DFT results

| Formula | Space group | Theory | Remark | Energy of mixing from In2Y3Al3N8 and Sb2Y3Al3N8 in the Pm structure [meV/atom] |
|---|---|---|---|---|
| InSbY3Al3N8 | Pm | DFT (PBE) | doubtful: the cell and its end members may not have kept one structure | -5.173 |